Compound; Space group; System; Theory; Remark; Result
D022 NbPd3; -; Zn(Pd) center (site 2 of 2), 1 in every 27 substituted; r²SCAN; -; density of states N(E) averaged over approximately EF ± 0.4 eV 0.499 states/eV per atom
LiCaSn; P-6m2; (11-20) surface, 7.3 Å film; HSE; doubtful: it includes the strain energy of another functional's geometry; surface formation energy 0.78 J m⁻²
AlPd2Sr; R-3m; -; GGA-PBEsol; -; lowest zone-center optical phonon frequency (negative if imaginary) 83.55 cm⁻¹
Ti3TaCoAl5; P4mm; neutral Al vacancy (site 5 of 5), 40-atom cell, from the pure elements; r²SCAN+SOC; doubtful: it includes the strain energy of another functional's geometry; energy of formation 3.22 eV
AlCaPt2Sc; I-4m2; -; HSE12; -; density of states N(E) averaged over approximately EF ± 0.4 eV 0.379 states/eV per atom
CaGe2Ir2; I4/mmm; Fe(Ir) center, 1 in every 10 substituted; GGA-PBEsol; -; density of states N(E) averaged over approximately EF ± 0.4 eV 0.357 states/eV per atom
Fe7GaN2; Fm-3m; Vac(N)^× center, simulation box of 40 atoms; r²SCAN; -; "density of states N(E) averaged over approximately EF ± 0.4 eV 0.686 states/eV per atom; degree of spin polarisation around EF -64.22 %; highest spin magnetic moment among all atomic sites 3.108 Bohr magnetons"
SrScAs; I4/mmm; (100) surface, 4.4 Å film; r²SCAN+SOC; -; density of states N(E) averaged over approximately EF ± 0.2 eV 1.741 states/eV per atom